DFT results

r2SCAN meta-GGA run on ZnPd2Ba (space group Pmmn) finished: width of the hyperbolic region = 0.30 eV, average imaginary part of the interband relative permittivity (800–2500 nm) = 23
r2SCAN meta-GGA run on Sc2Ge5 (space group Pmmn) finished: C44 = 59.1 GPa, C55 = 64.5 GPa, C66 = 83.6 GPa
HSE06 hybrid DFT run on AuCuBa2O4 (space group P4/mmm) finished: calculated energy band gap = 0.0 eV
r2SCAN meta-GGA run on Al2CTe (space group I-42d) finished: non-SOC r2SCAN band gap = 1.08 eV
r2SCAN meta-GGA run on TaNi6Zn (space group P4/mmm) finished: Ni–Ni nearest-neighbor distance = 2.50 Å, distance between the nearest nickel and zinc atoms = 2.50 Å, distance between the nearest tantalum and nickel atoms = 2.54 Å
r2SCAN meta-GGA run on PaSr2Cs3O6 (space group C2/m) finished: me* (DOS) = 1.6 m₀, Nc at room temperature = 5.2e+19 cm⁻³, energy difference between the first and second conduction bands = 0.40 eV, effective mass of a hole (m*h) = 3.0 m₀, hole density-of-states effective mass = 8.2 m₀, effective density of states for holes at room temperature = 5.9e+20 cm⁻³
r²SCAN+U run on MoZnF6 (space group P-31c) finished: magnitude of CQ(Mo) = 9.02 MHz, highest Mo NQR frequency = 2.70 MHz, Vzz at the F nucleus = 10.7 ×10²¹ V/m², quadrupole asymmetry parameter for fluorine = 0.18
r2SCAN meta-GGA run on Co4Zr4Y5 (space group I4/m) finished: bare plasma frequency ωpl = 2.10 eV, RMS Fermi velocity = 2.46 ×10⁵ m/s, ρ·λ = 28.9 ×10⁻¹⁶ Ω m², smallest principal plasma frequency = 1.60 eV, highest plasma frequency ωp in any direction = 2.85 eV, electrical resistivity times electron mean free path (ρ·λ) for transport along the best axis = 17.2 ×10⁻¹⁶ Ω m²
r²SCAN+rVV10 shifted to the HSE06 gap run on C10H8CdN2O2S2 (space group P2_1/c) finished: direct-transition absorption onset at α = 1 × 10⁴ cm⁻¹ = 3.35 eV, calculated offset of the absorption onset above the band gap = 0.32 eV, direct-transition absorption onset at α = 10 × 10⁴ cm⁻¹ = 3.75 eV, α_direct at λ = 589 nm = 0.00 per μm, maximum theoretical PV efficiency for a 0.5-micrometer-thick absorber (direct absorption only) = 1.8 %
r²SCAN+rVV10 run on RuSn6Bi2 (space group P-62m) finished: C11 = 78.1 GPa, C12 = 60.2 GPa, C13 = 47.6 GPa, C33 = 79.5 GPa, C44 = 18.0 GPa
r2SCAN meta-GGA run on GaAu2SrGe (space group P4/nmm) finished: C11 = 130 GPa, C12 = 38.0 GPa, C13 = 68.4 GPa, C33 = 120 GPa, C44 = 33.8 GPa, C66 = 18.8 GPa
r2SCAN meta-GGA run on Co5Zn3 (space group Cmmm) finished: Co 3d PDOS at EF (states/eV/Co atom) = 0.55, Zn 3d PDOS at EF (states/eV/Zn atom) = 0.009